DFT results

Within PET-OMat-S (machine-learned potential), SnAlCu [F4̄3m] is found to have a bulk modulus of 71 GPa. VMoC [P2₁/m] was studied in DFT-PBEsol, where its bulk modulus equals 258 GPa. Within MACE-MPA-0 (machine-learned potential), Cu₂Ir [Immm] is found to have a bulk modulus of 186 GPa. Within MACE-MPA-0 (machine-learned potential), Pd2CuSn4 [R-3m] is found to have a bulk modulus of 71 GPa.